Calculated properties

Formula & Space group & Case & Method & Calculated smallest direct gap [eV] & observed \\
\hline
gallium aluminum antimonide GaAlSb2 & P-4m2 & - & HSE06@PBE & 1.173 & - \\
zincblende aluminum arsenide & - & under uniaxial strain of +0.5% in the [001] direction & DFT (LDA) & 1.745 & unstrained AlAs (F-43m): smallest direct gap 3.0 eV (298 K) \\
rocksalt barium sulfide & - & - & PBE+D3 & 2.301 & smallest direct gap 3.94 eV (NaCl type, single crystal, 2 K, direct gap at X point) \\
TiSi3C4 & P-4m2 & +1% biaxial strain in the (001) plane & HSEsol & 2.231 & - \\